Computed values

r2SCAN run on NdPt₃Be₂ [Pnma] (remark: 4f moments left out) finished: net spin moment = 0.00 μB per atom
HSE06 run on TlAgS [Pnma] finished: calculated min. direct gap = 1.07 eV, calculated electronic band gap Eg with SOC included = 0.98 eV
RPA, on RPBE's structures run on Ni2Zn2Ge [P-3m1], (11-20) surface finished: CO adsorption energy (RPA) = -1.25 eV
r2SCAN run on CsTi3O6 [Cmcm] finished: rigidity modulus = 30 GPa, elastic modulus (E) = 79 GPa
r2SCAN run on Rh₅Ge₃ [Pbam], (121) surface plane finished: surface energy σ = 1.69 J/m²
r2SCAN run on Sc2AsTe [R-3m] finished: net spin moment = 0.00 μB per atom
r2SCAN run on KSn₂I₄Br [P2₁/c], (100) surface plane (remark: perhaps lowered by a distortion) finished: surface energy σ = 0.09 J/m²
PBEsol run on RbY₃Hf₂O₉ [P2₁/m] finished: ΔHf = -3.37 eV/atom